DFT results

According to DFT (r2SCAN), vacancy-assisted Zn migration in tantalum boride (TaB2) (space group No. 191) (occupying the Ta lattice site, associated with a missing Ta atom) (remark: not checked against measurements; the ideal crystal is unstable in this method; an upper bound; activation energies built on it missed their lab check) has an Em in the (001) plane of 5.41 eV, an upper-bound activation energy for migration in three dimensions of 7.73 eV and an energy of the highest solute–vacancy exchange transition state above the lowest-energy solute–vacancy pair of 0.05 eV.
According to DFT (r2SCAN), lattice diffusion of Cr in Cu (remark: this method missed its lab check) has a Q = E_f + Em (E_f = 0 if no defect must form) of 1.89 eV.
According to hybrid DFT (HSE06), interstitial Pd in tetragonal PbTiO3 (remark: this charge state isn't settled) has a distance between Pd and its nearest neighbor O in the +3 charge state of 1.97 Å.
According to RPBE//rev-vdW-DF2, the reaction Ir(MeCp)(cod)* → Ir(MeCp)* + cod* on Ir(100) (cod: 1,5-cyclooctadiene) (remark: the path may rise further; only an estimate, as no saddle converged) has an activation barrier relative to the adsorbed reactant of 2.13 eV and an Ea,app (from the gas-phase reactant) of 2.22 eV.
At the DD-PBE0 + transition-state theory with r2SCAN prefactors level, a-In2O3 with interstitial H (180-atom model no. 5) (remark: a learned potential made the glass; the activation energy is too high, to judge by measurements) shows a log10 of the diffusion pre-exponential factor D0 in cm²/s, charge state +1, 100 to 400 °C of -1.2.
At the PBEsol on HSE06 geometries level, an O vacancy with added N (charge +1; 0.1 Å into the amorphous In3GaZn2O8 from the interface; nearest its centre are N at 0.0 Å, O at 1.5 Å and Al at 1.9 Å) in a stack of a-Al2O3-coated a-In3GaZn2O8 (remark: atoms' shifts narrowly missed their lab check; one small model of the interface) shows an initial-state O 1s BE shift due to the defect for the atom with the 3rd highest of 3 distinct values 2.7 Å from its center of 0.05 eV, a defect-induced initial-state O 1s binding-energy shift for one atom 2.7 Å from the defect center (2nd highest value among 3 site types at that distance) of 0.48 eV, a defect-induced initial-state O 1s binding-energy shift for one atom 2.7 Å from the defect center (highest value among 3 site types at that distance) of 0.55 eV, a defect-induced O 1s core-level binding-energy shift without final-state effects, for an individual atom 2.9 Å from the defect centre of 0.27 eV, a mean initial-state O 1s core-electron binding energy shift (ΔCEBE) induced by the defect on 2 atoms lying 3.0 Å from its centre of 0.23 eV and a defect-induced O 1s core-level binding-energy shift without final-state effects, for an individual atom 3.3 Å from the defect centre of 0.32 eV.
At the hybrid DFT (HSE06) level, interstitial O near the Al2O3–GaAs(001) interface (Ga-terminated GaAs) (0.7 Å into the GaAs from interface 2, the lower cation-terminated (001) face of GaAs against Al2O3, bonded to 4 Al at charge 0, bonded to 2 Al at charge -2) (remark: one site in one model; the defect moves or rebonds away from this site; its depth differs with its charge; this method missed its lab check) shows a thermodynamic charge transition level ε(0/-2) referenced to the GaAs valence band maximum of 0.80 eV, a conduction band minimum of GaAs minus the (0/-2) charge transition level of 0.44 eV, an E(0/-2) − EV, with EV of amorphous Al2O3 of 3.56 eV and a thermodynamic transition level (0/-2), energy below the conduction band minimum of amorphous Al2O3 of 1.88 eV.
At the DFT (r2SCAN) level, Ni_i in amorphous Zn2SiO4 (charge state 0, averaged over cells) (remark: a learned potential made the glass; charge or spin leaves the guest in some cells) shows a QTAIM charge of Ni at the transition state of migration of 0.52 e, a total magnetic moment at the transition state of migration of 1 Bohr magnetons, a nearest-neighbor distance of Ni at the transition state of migration of 1.85 Å and a saddle-point strain energy of the amorphous network during migration of 1.08 eV.
At the harmonic transition-state theory on rev-vdW-DF2 level, CH3CH(CH3)OH* → CH3CH(CH2)OH* + H* on Ru(0001) at a p-cymene precoverage of 0.6 nm⁻² (1.59 nm² cell, cymene: p-cymene) (remark: this method missed its lab check on clean surfaces' barriers; any barrier to entering the layer is left out; may be too fast, as any rise to the separated fragments isn't counted) shows a base-10 logarithm of the reaction probability per incident gas molecule at 300 °C, if not blocked by the layer of -2.3.
At the DD-PBE0 on HSE06 geometries level, Cd replacing Ge in argutite (GeO2) (charge -1, spin 1/2, about D2h symmetry, nucleus: O with 2 Ge at 1.79 Å and 1 Cd at 2.11 Å, 2.11 Å from the atom with the most spin, mean of 2 alike) (remark: the sign means little, as η is near 1) shows an electric quadrupole interaction constant eQV_zz/h of O-17 of 6.63 MHz.
At the DFT (r2SCAN) level, a B vacancy defect next to interstitial H in c-BAs (charge -2, nearly C3v symmetry, atom: the defect's H, with 1 As as neighbours) (remark: the structure may be metastable in r2SCAN; may depend on the cell's size and k-points; nearly free or unstable along this axis, and far from harmonic) shows an on-site force constant along the softest direction (all other atoms fixed) of 0.01 eV/Å².
According to DFT (r2SCAN), tungsten silicide (W5Si3) (space group No. 140) (W5Si3-type phase, under pure shear stress on (110) along [001]) has a Cauchy shear stress τ under 1.4% shear deformation of 1.60 GPa, a Cauchy shear stress τ under 3.5% shear deformation of 3.99 GPa, a Cauchy shear stress τ under 7% shear deformation of 7.77 GPa, a Cauchy shear stress τ under 10.5% shear deformation of 11.1 GPa, a Cauchy shear stress τ under 14% shear deformation of 13.7 GPa and a Cauchy shear stress τ under 17.5% shear deformation of 14.6 GPa.
According to r2SCAN with a full core hole, an O atom (neighbours Ga at 1.88 Å (which has 4 O), Zn at 2.01 Å (4 O), Zn at 2.04 Å (4 O), Zn at 2.07 Å (4 O); 3.14 Å from the defect) at an O vacancy (charge +2; the missing O was bonded to 2 Ga and 1 Zn; nearest metals Ga at 3.0 Å, Zn at 3.0 Å, Ga at 3.0 Å, Ga at 3.0 Å and Ga at 3.7 Å) in a-Ga-Zn-O (cation ratio Ga:Zn = 1:1) (broadening = 1 eV, energy calibrated to expt. ZnO peak) (remark: such values missed their lab check; a learned potential made the glass; includes a lasting rearrangement of the glass) has an E_onset (O K-edge, σ = 0.25 Mb) of 532.56 eV, a centroid energy of the O K-edge absorption spectrum between 528 and 548 eV of 538.49 eV, an oxygen K-edge absorption peak energy (1st of 3 peaks) of 535.3 eV, an energy of the 2nd of 3 peaks in the O K-edge XANES of 541.2 eV and an O K-edge photoabsorption peak location (no. 3 of 3) of 544.4 eV.
At the DFT (r2SCAN) level, an O atom (bonded to 3 Ga; 3.69 Å from the defect) at interstitial H (charge -1; as a hydroxyl; nearest metals Ga at 2.5 Å, Ga at 2.5 Å, Ga at 2.6 Å, Ga at 2.6 Å and Ga at 3.0 Å) in amorphous In-Ga oxide (In:Ga = 1:5) (remark: not checked against measurements; a learned potential made the glass; metals trap two of the electrons, and in HSE06 such forms are almost never as stable as charge +1; without the cell's charged background, about 0.2 eV higher per unit of positive charge; with the core hole its sign may differ) shows an initial-state oxygen 1s core-electron binding energy minus its mean value in the film without defects of -0.32 eV and a defect-induced initial-state shift in the O 1s binding energy of the same atom of 0.03 eV.
According to rev-vdW-DF2, the band of the wag of CH2 bonded to C and Mo (mixed with the rock of CH3 bonded to C; one mode per cell) at the reacting site after the step O-MoCl4* + AlEt3 → O-MoEtCl3* + AlEt2Cl (earlier: MoCl5 binds at O-H and loses Cl as HCl) on Q³ α-cristobalite SiO2(101) surface (4.9 SiOH nm⁻²) (computational cell 1.6 nm² in area) (remark: not checked against measurements; the product may have lower forms) has a per-cell infrared absorption intensity for light polarized normal to the surface of 1.2 km/mol.
At the RPBE level, a 3-atom Ti cluster on the clean TiSi2 (C54) (001) surface (lowest energy found, reactions with the surface allowed) (remark: the same calculation in r2SCAN+rVV10 missed its lab check; may include a change of the surface itself; it reacts with the surface, and a lower structure may well be missing; the thin slab distorts; the surface is metastable, as it has a lower form) shows a binding energy per atom relative to isolated adatoms (positive = bound) of -1.64 eV, an energy per atom relative to the bulk metal of -0.14 eV and a per-atom atomisation energy of the adsorbed cluster into gas-phase atoms, leaving the clean slab of 4.95 eV.